Calculated properties

We ran DFT-LDA on Pt2PdNiSi4 (Pm) (-1% biaxial strain in the (010) plane) and found that its longest Pt bond length in the first coordination shell is 2.835 Å and its ε<sub>zz</sub> (z normal to the (010) plane) is 1.139 %. We ran GGA-PBEsol on NiPtAg<sub>6</sub>Cu<sub>8</sub> (Pm) (ε<sub>biax</sub> = +1.2% in the (010) plane) and found that its longest Pt bond length in the first coordination shell is 2.820 Å and its ε<sub>zz</sub> (z normal to the (010) plane) is -0.968 %. We ran DFT-LDA on PtSn<sub>4</sub> (Ccce) (ε<sub>biax</sub> = -0.75% in the (001) plane) and found that its longest Pt bond length in the first coordination shell is 2.771 Å and its ε<sub>zz</sub> (z normal to the (001) plane) is 0.571 %. When FePtNi<sub>2</sub> (Pmmm) is calculated with DFT-LDA, the longest Pt bond length in the first coordination shell is 2.587 Å. We ran GGA-PBEsol on Pt2GeSi (P21/m) (-0.5% biaxial strain in the (001) plane) and found that its longest Pt bond length in the first coordination shell is 3.080 Å and its ε<sub>zz</sub> (z normal to the (001) plane) is 0.538 %. When Sn<sub>2</sub>Pt<sub>2</sub>S<sub>7</sub>Se (Cm) (-3% uniaxial strain parallel to [100]) is calculated with r2SCAN+D3(BJ), the longest Pt bond length in the first coordination shell is 2.496 Å and the avg. transverse strain ε<sub>T</sub> is 0.937 %. When Pt<sub>10</sub>Tl<sub>2</sub>AsP (Pmmm) is calculated with GGA-PBEsol, the longest Pt bond length in the first coordination shell is 2.940 Å. When Pd<sub>3</sub>Ru<sub>2</sub>PtSi<sub>3</sub> (Amm2) (ε<sub>biax</sub> = +1% in the (001) plane) is calculated with GGA-PBEsol, the longest Pt bond length in the first coordination shell is 2.957 Å and the ε<sub>zz</sub> (z normal to the (001) plane) is -1.357 %. We ran r²SCAN on LaYPt<sub>4</sub>Si<sub>4</sub> (Cmmm) (-0.5% uniaxial strain parallel to [100]) and found that its longest Pt bond length in the first coordination shell is 2.742 Å and its avg. transverse strain ε<sub>T</sub> is 0.217 %. We ran GGA-PBE on platinum digermanide (Pnnm) (ε<sub>biax</sub> = +1% in the (100) plane) and found that its longest Pt bond length in the first coordination shell is 2.572 Å and its ε<sub>zz</sub> (z normal to the (100) plane) is -1.067 %. When Pt<sub>5</sub>Ni<sub>3</sub>Ge<sub>2</sub>Si<sub>6</sub> (Pm) (+1.2% uniaxial strain parallel to [100]) is calculated with GGA-PBE, the longest Pt bond length in the first coordination shell is 3.007 Å and the avg. transverse strain ε<sub>T</sub> is -0.442 %. When PtNi<sub>3</sub> (Cmmm) is calculated with GGA-PBE, the longest Pt bond length in the first coordination shell is 2.641 Å. When CoPt<sub>3</sub>Ni<sub>2</sub> (C2/m) (ε<sub>biax</sub> = -1.5% in the (001) plane) is calculated with GGA-PBEsol, the longest Pt bond length in the first coordination shell is 2.689 Å and the ε<sub>zz</sub> (z normal to the (001) plane) is 1.458 %. We ran GGA-PBEsol on PtPd<sub>2</sub>Cd (C2/m) (ε<sub>biax</sub> = +2.25% in the (100) plane) and found that its longest Pt bond length in the first coordination shell is 2.897 Å and its ε<sub>zz</sub> (z normal to the (100) plane) is -1.877 %. When Fe<sub>2</sub>Co<sub>2</sub>PtNi (Amm2) is calculated with GGA-PBE, the longest Pt bond length in the first coordination shell is 3.043 Å. When FePdPt<sub>2</sub> (Pmmm) is calculated with GGA-PBEsol, the longest Pt bond length in the first coordination shell is 2.723 Å.